Ba₂FeScO₆ in Fm3̄m, no. 225, at 600 K by r2SCAN+U → lattice thermal conductivity 4.1 W/(m K), isotopically pure lattice thermal conductivity 4.1 W/(m K), lattice thermal conductivity in 100 nm grains 3.2 W/(m K), lattice thermal diffusivity 1.3 mm²/s, isochoric heat capacity 3.06 MJ/(m³ K), heat capacity weighted anharmonic linewidth percent of frequency 3.9
La₂FeGeO₆ in P1̄, no. 2, at 300 K by r2SCAN+U → cubic forces at classical thermal displacements percent of harmonic 14, four phonon percent of heat carrying phonons scattering 13, tunnelling percent of conductivity 17